According to DFT-PBE, rocksalt lanthanum monosulphide in Fm-3m (remark: the same as without the splitting, since it is a metal in PBE) has a frequency of the highest optical mode at Γ with LO–TO splitting of 252 cm⁻¹.
At the rev-vdW-DF2 level, Nb2CAs MAX phase (remark: the same as without the splitting, since it is a metal in rev-vdW-DF2) shows a frequency of the highest optical mode at Γ with LO–TO splitting of 612 cm⁻¹.
Experiment gives SiC (F-43m) a zone-centre LO phonon of 970 cm⁻¹ (β). At the DFT-PBEsol level, 3C-SiC in F-43m shows a frequency of the highest optical mode at Γ with LO–TO splitting of 957 cm⁻¹ and a Γ-point LO phonon wavenumber of 957 cm⁻¹.
At the HSEsol level, rubidium hexafluorozirconate in P-3m1 shows a frequency of the highest optical mode at Γ with LO–TO splitting of 594 cm⁻¹.
According to r2SCAN0, ferroelectric sodium nitrite has a frequency of the highest optical mode at Γ with LO–TO splitting of 1505 cm⁻¹.
Measurements on PbTe (Fm-3m) find a zone-centre LO phonon of 114 cm⁻¹ (NaCl type, 300 K). At the DFT-PBEsol level, altaite (lead monotelluride) shows a frequency of the highest optical mode at Γ with LO–TO splitting of 112 cm⁻¹ and a Γ-point LO phonon wavenumber of 112 cm⁻¹.
According to DFT-PBE, Al1 C3 Ta4 in P63/mmc (remark: the same as without the splitting, since it is a metal in PBE) has a frequency of the highest optical mode at Γ with LO–TO splitting of 704 cm⁻¹.
According to DFT-PBE, T′-Nd2CuO4 in I4/mmm (remark: the same as without the splitting, since it is a metal in PBE) has a frequency of the highest optical mode at Γ with LO–TO splitting of 492 cm⁻¹.
In the lab, SrF2 (Fm-3m) shows a zone-centre LO phonon of 381 cm⁻¹ (fluorite, 298 K). According to BLYP, cubic SrF2 in Fm-3m has a frequency of the highest optical mode at Γ with LO–TO splitting of 361 cm⁻¹ and a Γ-point LO phonon wavenumber of 361 cm⁻¹.
At the DFT-HSE06 level, neodymium gallium oxide in Pnma shows a frequency of the highest optical mode at Γ with LO–TO splitting of 697 cm⁻¹.
At the r2SCANh level, rocksalt indium(II) telluride (remark: the same as without the splitting, since it is a metal in r²SCANh) shows a frequency of the highest optical mode at Γ with LO–TO splitting of 80.9 cm⁻¹.
When YbS (Fm-3m) is measured, the zone-centre LO phonon is 272 cm⁻¹ (IR). At the BEEF-vdW level, rock-salt YbS in Fm-3m (remark: the same as without the splitting, since it is a metal in BEEF-vdW) shows a frequency of the highest optical mode at Γ with LO–TO splitting of 194 cm⁻¹.